{"formula": "CeZn5", "sg": "P6/mmm", "xc": "r²SCAN+rVV10", "remark": "the magnetic order is undecided", "largest atom-resolved magnetic moment [Bohr magnetons]": 0.92, "saturation magnetization [T]": 0.12, "absolute value of the spin polarization at E_F [%]": 38}